{"formula": "triclinic Hg3MgAs16", "sg": "P-1", "xc": "r2SCAN", "formation energy per atom [eV per atom]": 0.0}
{"formula": "cubic Ga4Si3P4N12 (110)", "sg": "P-43n", "xc": "r2SCAN", "ionization energy [eV]": 5.6}